First-principles data

Within PBEsol, the band of the antisymmetric Si-O stretch of O bonded to two Si (one mode per cell) at the reacting site after the step O-H* + SiMe3(OMe) → O-SiMe2(OMe)* + CH4 on amorphous SiO₂ surface with 4.1 OH groups per nm² (computational cell 1.5 nm² in area) (remark: such values missed their lab check in r2SCAN+rVV10; one small patch, and a learned potential made the glass; the product may have lower forms) is found to have a harmonic wavenumber of 1087 cm-1.